MgIrGe (P4/nmm), (001) surface, 12.3 Å film / SCAN+rVV10 / WF 3.38 eV
Sc$_{3}$RuPt$_{2}$, film with its surfaces parallel to the (10-10) planes, t$_{film}$ ≈ 12 Å, surface ∥ parent {211}_cubic, outermost Pt → Pd / PBEsol / WF 3.45 eV
Ni$_{3}$GaTe$_{2}$, free-standing 2D crystal / r2SCAN+SOC / WF 4.36 eV
Hf2PtNiSi2 (R3m), (11-20) surface, 6.3 Å film / r2SCAN / WF 4.16 eV
RuPdP (F-43m), (110) surface, 5.9 Å film / PBEsol / WF 4.98 eV
ZrPtZn$_{2}$ (110) (F-43m), 8.9-Å-thick slab / r2SCAN / WF 4.10 eV
Pd$_{3}$Zn$_{2}$Al$_{2}$ (0001) (R-3m), 20.4-Å-thick slab / PBEsol / WF 4.39 eV
Pd$_{4}$P (110) (I4$_{1}$/a), 3.6-Å-thick slab / r2SCAN / WF 4.72 eV
Sc$_{6}$PtTe$_{2}$ (10-10) (P-62m), 13.4-Å-thick slab / PBEsol / WF 3.36 eV
BaMg$_{2}$AgZn (100) (I4mm), 4.6-Å-thick slab / HSE06 / WF 2.77 eV
AuGa, film with its surfaces parallel to the (10-10) planes, ~10 Å thick, outermost Ga replaced by Si / HSEsol+SOC / WF 4.82 eV
MgAg4Al2 (R-3m), (0001) surface, 13.9 Å film / HSE06 (remark: doubtful) / WF 3.72 eV
HfTiTa$_{2}$Ge$_{2}$ (100) (I4mm), 7.6-Å-thick slab / HSE06 / WF 4.22 eV
NbMo$_{2}$SSe$_{5}$, $\mathrm{Nb_{Mo}}^{×}$ (next to 6 Se) in a sheet, 27-atom supercell / PBEsol (remark: doubtful) / WF 5.49 eV
La2AsSe (P4/mmm), (110) surface, 15.2 Å film / r2SCAN+SOC / WF 2.60 eV
GaAlGe (110) (F-43m), 11.0-Å-thick slab / LDA / WF 4.58 eV
NbCoAs (010) (Pnma), 7.4-Å-thick slab / PBEsol / WF 4.41 eV
MgAgZn$_{2}$ (100) (I-4m2), 4.1-Å-thick slab / PBEsol (remark: doubtful) / WF 3.84 eV
VNbO$_{4}$ (100) (Cmm2), 9.9-Å-thick slab / PBEsol / WF 4.36 eV
TiIr$_{2}$In (110) (P4/mmm), 6.3-Å-thick slab / PBEsol / WF 4.60 eV
ZrTiMo$_{2}$C$_{4}$ (010) (C2/m), 7.7-Å-thick slab / LDA / WF 4.13 eV
K2NaBi (P63/mmc), (10-10) surface, 14.8 Å film / LDA / WF 2.68 eV
Ag$_{8}$In$_{3}$ (110) (C2/m), 11.2-Å-thick slab / HSE06 / WF 3.98 eV
AuAg$_{4}$ (10-11) (R-3m), 9.9-Å-thick slab / HSE06 / WF 4.26 eV
InSnBi (100) (I4mm), 3.6-Å-thick slab / r2SCAN / WF 4.04 eV
Bi$_{2}$Sb$_{2}$S$_{3}$Te$_{3}$, $\mathrm{Cd_{Bi}}$ in a sheet, 1/4 substitution / r2SCAN (remark: doubtful) / WF 5.43 eV
AlCu, film with its surfaces parallel to the (010) planes, thickness: approx. 8 Å, indexing: ordered cell, substitution: Sn for outermost Al / HISS (remark: doubtful) / WF 4.20 eV
Sr2IrZn (R3m), (11-20) surface, 15.1 Å film / r2SCAN / WF 2.85 eV
FePd$_{2}$Zn (110) (P4/mmm), 3.9-Å-thick slab / WC / WF 4.46 eV
V$_{3}$S$_{2}$ (I4/mmm), free-standing 2D crystal, 1 ML / rev-vdW-DF2 / WF 4.53 eV
LaCu$_{2}$SnSb, film with its surfaces parallel to the (110) planes, approximately 9 Å in thickness, {100}-oriented in the parent tetragonal frame, zinc in place of the outermost copper / HSE06 / WF 3.80 eV
ScGeO (P4/nmm), (100) surface, 7.4 Å film / PBEsol / WF 3.98 eV